| compound | theory | remark | result |
|---|---|---|---|
| TiIr$_3$(110) on a SrBi$_2$O$_4$(100) substrate | r2SCAN+rVV10 with HSE06 band edges | this method failed a lab check: a barrier's change between two metals on one substrate | electron barrier 0.668 eV; hole barrier 2.87 eV |
| BiInO$_3$(010) with a cubic GeTe(110) overlayer | r2SCAN+rVV10 | - | work of separation 0.952 J/m²; shortest distance across 1.90 Å; interface dipole 0.805 eV |
| Cu$_2$CdSnS$_4$(001) with a tetragonal HfO$_2$(001) overlayer | r2SCAN+rVV10 with HSE06 band edges | - | valence offset (film less substrate) -3.84 eV; conduction offset (film less substrate) 1.40 eV |
| Ir3Ba on amorphous HfO2 | r2SCAN with HSE06 band edges | a learned potential made the glass; doubtful | hole barrier 4.10 eV |